DFT results

| Crystal | Case | Method | Wiberg bond index of the Si–Si bond to the leaving group | IAO atomic charge at the Si centre [e] | Intrinsic atomic orbital (IAO) charge of the departing silicon [e] |
|---|---|---|---|---|---|
| the second transition state in the aqueous oxidation of the Si-Si bond of SiH(OH)-Si on an edge of a ten-atom cage cut from silicon and capped with H, as on a (100) face (a cluster model of silicon) by H2O2 with F⁻ | 3 further explicit waters, etchant at 1 mol/L, its parts already together, multistep oxidation; at this point: Si-O forms, Si-Si breaks, O-O breaks and 2 H transfers | ωB97M-V/SMD//B3LYP-D4 | 0.65 | 0.93 | -0.02 |